Simulation summary

crystal & system & theory & remark & result \\
\hline
clean TiN(100) surface & C atom (bonded to 3 H and N; one of 8 alike) of intact adsorbed Sn(NMe2)4, surface concentration Γ = 0.86 nm⁻² & r2SCAN ΔSCF on r2SCAN+rVV10 geometries & not checked against measurements; at best metastable, as a reacted form is lower & initial-state part of the C 1s shift (relative to C bonded to 3 H and N in gaseous Sn(NMe2)4, after adding the adsorbate-free surface's work function) 0.66 eV \\
bare α-Al2O3(0001) & C atom (bonded to H and 2 C; one of 4 alike) of intact adsorbed benzotriazole, coverage 0.73 per nm² & r2SCAN ΔSCF on r2SCAN+rVV10 geometries & not checked against measurements & initial-state part of the C 1s shift (relative to C bonded to H and 2 C in gaseous benzotriazole, a mean over 4 such atoms) 0.34 eV \\
hydroxylated wurtzite ZnO(0001) with a bridging OH density of 5.6 × 10¹⁴ cm⁻² & C atom (bonded to O and Mo, and to O of the surface) of intact adsorbed Mo(CO)6, surface concentration Γ = 0.92 nm⁻² & r2SCAN ΔSCF on r2SCAN+rVV10 geometries & not checked against measurements; the slab has an unscreened polarization field; a bond of the surface opens & initial-state part of the C 1s shift (relative to C bonded to O and Mo in gaseous hexacarbonylmolybdenum) -2.21 eV \\
bare (111)-oriented copper surface & C atom (in C8H13Pt; bonded to 3 H and C) of the adsorbed product of the step Pt(MeCp)Me3 → Pt(MeCp)Me2* + Me*, surface concentration Γ = 1.14 nm⁻² & r2SCAN ΔSCF on r2SCAN+rVV10 geometries & not checked against measurements; the product may have lower forms & initial-state part of the C 1s shift (relative to C bonded to 3 H and C in gaseous Pt(MeCp)Me3, after adding the adsorbate-free surface's work function) 1.22 eV \\
unpassivated silicon (100) in the p(2×2) tilted-dimer structure & C atom (bonded to 3 H and C) of intact adsorbed Pt(MeCp)Me3, surface concentration Γ = 0.85 nm⁻² & r2SCAN ΔSCF on r2SCAN+rVV10 geometries & not checked against measurements; partly dissociated, with a bond stretched by over 18%; at best metastable, as a reacted form is lower & initial-state part of the C 1s shift (relative to C bonded to 3 H and C in gaseous Pt(MeCp)Me3) 0.50 eV \\
fluorine-terminated anatase TiO$_{2}$(101) (5.2 terminal F/nm², 5.2 bridging F/nm²) & C atom (bonded to 2 O and C) of intact adsorbed acetic acid, surface concentration Γ = 0.86 nm⁻² & r2SCAN ΔSCF on r2SCAN+rVV10 geometries & not checked against measurements & initial-state part of the C 1s shift (relative to C bonded to 2 O and C in gaseous AcOH) 2.51 eV \\